Calculated properties

Task: estimate the DFT (r2SCAN) result for an Al substitutional on Pt in vacancy-ordered double perovskite cesium hexaiodoplatinate (1 in 4).
Answer: substitution energy E_sub -1.33 eV

Task: estimate the RPBE result for a W substitutional on Mo (6-fold site) in trigonal HfMoCN in P3 (1 in 9) (remark: doubtful: it includes the strain energy of another functional's geometry).
Answer: substitution energy E_sub -0.06 eV

Task: estimate the DFT (PBEsol) result for a Sn substitutional on Ga (14-fold site) in rhombohedral Li2RhPtGa4 in R-3m (under +2% of biaxial strain in the (0001) plane ({111} on the underlying cubic axes), 1 in 16) (remark: doubtful: it includes the strain energy of another functional's geometry).
Answer: substitution energy E_sub 0.16 eV

Q: What does PET-OMat-S (machine-learned potential) give for a Si substitutional on Ga in rhombohedral GaAlNAs in R3m (1 in 7)?
A: The substitution energy E_sub is -0.26 eV.

Q: What does DFT (PBEsol) give for a F substitutional on C in rhombohedral TiTaCN in R3m (1 in 7)?
A: The substitution energy E_sub is -1.24 eV.

Q: What does DFT (PBE) give for a B substitutional on C in hexagonal TiC (titanium monocarbide) in P63/mmc (1 in 16) (remark: doubtful)?
A: The substitution energy E_sub is 1.70 eV.

Q: What does optB88-vdW give for a Hf substitutional on Ti (next to 3 Ge and 7 Si) in monoclinic ordered TiGe0.5Si1.5 in C2 (1 in 12) (remark: doubtful: it includes the strain energy of another functional's geometry)?
A: The substitution energy E_sub is 0.00 eV.

Q: What does MACE-MPA-0 (machine-learned potential) give for a Pb substitutional on Ga (site 1 of 2) in trigonal Ga2AlAs3 in P3m1 (1 in 8)?
A: The substitution energy E_sub is 1.46 eV.

Q: What does DFT (PBE) give for a Cl substitutional on O in rhombohedral InCu3O2 in R-3m (1 in 8) (remark: doubtful: it includes the strain energy of another functional's geometry)?
A: The substitution energy E_sub is 1.02 eV.

Task: estimate the DFT (PBEsol) result for Li substituting for Mg (site 1 of 2) in MgZnO2 in Pmmm (1 in 12).
Answer: substitution energy E_sub 2.74 eV

Task: estimate the PBE+D3(BJ) result for Hg substituting for Ga (site 2 of 2) in γ-GaSe in R3m (1 in 14).
Answer: substitution energy E_sub 1.26 eV

Q: What does PET-OMAD-S (machine-learned potential) give for a Li substitutional on Na in monoclinic NaCuO2 (sodium cuprate(III)) in C2/m (1 in 12)?
A: The substitution energy E_sub is -0.28 eV.

Q: What does DFT (PBE) give for a B substitutional on Si (site 2 of 6) in monoclinic Si3CGe2 in Cm (1 in 18)?
A: The substitution energy E_sub is 0.40 eV.

Task: estimate the rVV10 result for a Si substitutional on As (site 2 of 2) in monoclinic BiSbAs2O8 in Pm (1 in 6) (remark: doubtful).
Answer: substitution energy E_sub -3.29 eV

Task: estimate the PET-OMat-S (machine-learned potential) result for an In substitutional on Zn (site 1 of 2) in 4H-zinc sulphide in P63mc (1 in 16).
Answer: substitution energy E_sub 1.34 eV

Q: What does DFT (PBE) give for In substituting for Zn (site 4 of 4) in MgCdZn4O6 in P3m1 (1 in 12)?
A: The substitution energy E_sub is 0.30 eV.

Q: What does PET-OMat-S (machine-learned potential) give for a Ge substitutional on Sn in hexagonal AgCu2Sn in P-6m2 (1 in 8)?
A: The substitution energy E_sub is 0.23 eV.

Q: What does PET-MAD-S 1.6 (machine-learned potential) give for a Hf substitutional on Sc in hexagonal Laves phase ScOs2 (1 in 12)?
A: The substitution energy E_sub is 0.01 eV.

Task: estimate the MACE-MPA-0 (machine-learned potential) result for a C substitutional on N (site 3 of 4) in trigonal Ge3N4 (germanium(IV) nitride) in P31c (1 in 16).
Answer: substitution energy E_sub 2.25 eV

Q: What does DFT (r2SCAN) give for a Hf substitutional on Zr in cubic Zr4Co7Si6 in Im-3m (1 in 8)?
A: The substitution energy E_sub is -0.02 eV.

Q: What does rev-vdW-DF2 give for a Sn substitutional on Sb (site 2 of 2) in triclinic ordered Sb2Se1.5Te1.5 in P-1 (1 in 12)?
A: The substitution energy E_sub is -0.23 eV.

Q: What does DFT (LDA) give for Ga substituting for Sn in SnSi3C4 in P-43m (1 in 4) (remark: doubtful: it includes the strain energy of another functional's geometry)?
A: The substitution energy E_sub is -0.23 eV.

Task: estimate the MACE-MPA-0 (machine-learned potential) result for a Cd substitutional on Ga in rhombohedral In2GaAlO6 in R3 (1 in 4).
Answer: substitution energy E_sub 2.75 eV

Q: What does revPBE+D3(BJ) give for a Sn substitutional on Al in cubic La3AlC in Pm-3m (1 in 8) (remark: doubtful: it includes the strain energy of another functional's geometry)?
A: The substitution energy E_sub is -1.91 eV.

Q: What does DFT (PBE) give for a Cu substitutional on Pt in C15 CaPt2 in Fd-3m (1 in 16)?
A: The substitution energy E_sub is 0.87 eV.

Q: What does PET-MAD-S 1.6 (machine-learned potential) give for an As substitutional on Si in orthorhombic platinum silicide (1 in 16)?
A: The substitution energy E_sub is 1.05 eV.

Task: estimate the DFT (PBE) result for Sb substituting for Pt (site 1 of 3) in a sheet of Pt4SSe7 (1 in 8).
Answer: substitution energy E_sub 0.96 eV

Task: estimate the DFT (PBE) result for Zr substituting for Hf in rock-salt HfC in Fm-3m (1 in 16).
Answer: substitution energy E_sub 0.09 eV

Q: What does PET-OMat-S (machine-learned potential) give for a Sn substitutional on Al (next to 3 As and 1 Sb) in rhombohedral ordered AlAs0.5Sb0.5 in R3m (1 in 14)?
A: The substitution energy E_sub is 0.90 eV.

Q: What does WC give for a vanadium substitutional on Hf (site 1 of 2) in monoclinic Hf2Si3C5 in Cm (1 in 6) (remark: doubtful: it includes the strain energy of another functional's geometry)?
A: The substitution energy E_sub is 0.44 eV.

Q: What does DFT (PBEsol) give for P substituting for Si (site 4 of 8) in GeSi15 in Amm2 (1 in 30) (remark: doubtful)?
A: The substitution energy E_sub is 0.10 eV.

Q: What does optB88-vdW give for a Sb substitutional on Sn in trigonal TiSnS2Te2 in P3m1 (1 in 4) (remark: doubtful: it includes the strain energy of another functional's geometry)?
A: The substitution energy E_sub is 0.47 eV.